amorphous hafnium silicon zirconium oxynitride (Si/(Hf+Si+Zr) = 0.19, Zr/(Hf+Si+Zr) = 0.09, N/(N+O) = 0.5) | r2SCAN (remark: a learned potential made the glass) | static relative permittivity: 21.4
amorphous hafnium aluminum oxynitride (Al/(Hf+Al) = 0.36, N/(N+O) = 0.21) | r2SCAN+rVV10 (remark: a learned potential made the glass) | density: 7.884 g/cm^3 | tensile modulus: 158 GPa | mean number of nearest neighbours around a cation: 5.57 | mean bond length: 2.032 Å | E_form: -3.10 eV per atom
a-Sn0.52Ga0.28In0.2O1.76 | r2SCAN with HSE06's shift (remark: a learned potential made the glass) | n at 633 nm: 2.050
a-Ga0.22In0.05Te0.73 | r2SCAN with HSE06's shift (remark: a learned potential made the glass) | n at 1550 nm: 3.970
a-In0.45Sn0.27W0.16Ga0.12O1.875 | r2SCAN (remark: a learned potential made the glass) | static relative permittivity: 14.8
amorphous Hf59La41 oxide | r2SCAN with HSE06's shift (remark: a learned potential made the glass) | calculated E_Tauc: 5.32 eV | n at 633 nm: 2.073
amorphous Si73B16Li11 oxide | r2SCAN+rVV10 (remark: a learned potential made the glass) | density: 2.226 g/cm^3 | tensile modulus: 61.5 GPa | mean number of nearest neighbours around a cation: 3.82 | mean bond length: 1.629 Å | E_form: -2.88 eV per atom
amorphous Hf51Al20Y15La14 oxide | r2SCAN with HSE06's shift (remark: a learned potential made the glass) | calculated E_Tauc: 5.63 eV | n at 633 nm: 1.995
a-Ge0.06As0.31Te0.56S0.07 | r2SCAN with HSE06's shift (remark: a learned potential made the glass; this method failed a lab check: Tauc gap, between like materials) | calculated E_Tauc: 0.758 eV
a-Sn0.77Ga0.23O1.89 | r2SCAN+rVV10 (remark: a learned potential made the glass) | density: 6.454 g/cm^3 | tensile modulus: 143 GPa | mean number of nearest neighbours around a cation: 5.77 | mean bond length: 2.043 Å | E_form: -1.79 eV per atom
a-Hf0.44Ti0.37La0.19O1.905 | r2SCAN+rVV10 (remark: a learned potential made the glass) | density: 6.728 g/cm^3 | tensile modulus: 108 GPa | mean number of nearest neighbours around a cation: 6.16 | mean bond length: 2.129 Å | E_form: -3.60 eV per atom
amorphous Ta50Hf28Al22 oxide | r2SCAN (remark: a learned potential made the glass) | static relative permittivity: 16.2
a-Si0.55Ca0.2Zr0.17B0.08O1.76 | r2SCAN+rVV10 (remark: a learned potential made the glass) | density: 2.944 g/cm^3 | tensile modulus: 65.7 GPa | mean number of nearest neighbours around a cation: 4.60 | mean bond length: 1.902 Å | E_form: -3.12 eV per atom
a-Co0.69B0.31 | r2SCAN (remark: a learned potential made the glass) | density: 8.045 g/cm^3 | mean coordination number ⟨r⟩: 11.9 | mean bond length: 2.345 Å | E_form: -0.0132 eV per atom
amorphous Sn53Ge25Si13Zn9 oxide | r2SCAN+rVV10 (remark: a learned potential made the glass) | density: 5.266 g/cm^3 | tensile modulus: 88.3 GPa | mean number of nearest neighbours around a cation: 5.03 | mean bond length: 1.947 Å | E_form: -1.85 eV per atom
a-Ga0.28Ge0.22Te0.15Se0.35 | r2SCAN+rVV10 (remark: a learned potential made the glass) | density: 5.007 g/cm^3 | tensile modulus: 37.9 GPa | mean coordination number ⟨r⟩: 3.27 | mean bond length: 2.532 Å | E_form: -0.306 eV per atom
amorphous Fe56B24Y20 | r2SCAN (remark: a learned potential made the glass) | density: 6.069 g/cm^3 | mean coordination number ⟨r⟩: 11.3 | mean bond length: 2.646 Å | E_form: 0.000930 eV per atom
a-Sn0.12Ge0.34Se0.54 | r2SCAN (remark: a learned potential made the glass) | static relative permittivity: 22.9
a-Hf0.54Ti0.35Ta0.11O2.055 | r2SCAN+rVV10 (remark: a learned potential made the glass) | density: 7.571 g/cm^3 | tensile modulus: 135 GPa | mean number of nearest neighbours around a cation: 6.12 | mean bond length: 2.042 Å | E_form: -3.49 eV per atom
amorphous silicon aluminum oxynitride (Al/(Si+Al) = 0.44, N/(N+O) = 0.17) | r2SCAN (remark: a learned potential made the glass) | static relative permittivity: 6.17
a-Nb0.78Si0.22O2.39 | r2SCAN+rVV10 (remark: a learned potential made the glass) | density: 3.758 g/cm^3 | tensile modulus: 61.7 GPa | mean number of nearest neighbours around a cation: 5.12 | mean bond length: 1.888 Å | E_form: -2.85 eV per atom
amorphous silicon aluminum oxynitride (Al/(Si+Al) = 0.22, N/(N+O) = 0.55) | r2SCAN with HSE06's shift (remark: a learned potential made the glass) | calculated E_Tauc: 5.08 eV | n at 633 nm: 1.831
a-Ge0.26As0.18Se0.56 | r2SCAN (remark: a learned potential made the glass) | static relative permittivity: 9.85
a-Zn0.47Sn0.33W0.2O1.73 | r2SCAN (remark: a learned potential made the glass) | static relative permittivity: 14.2